At the ωB97M-V/SMD//B3LYP-D4 with no outer waters level, [Ti(C3H2O4)(H2O)4]+ in aqueous media (octahedral, doublet, ligand bound by 2 carboxyl O; ligand, in any protonation state: malonate) shows an IAO-derived charge on the titanium atom of 1.44 e, a malonate ligand IAO charge of -1.26 e, a mean q_IAO per H₂O ligand of 0.21 e, a net atomic charge of the most positive H from IAO population analysis of 0.447 e and a spin population on Ti of 0.97.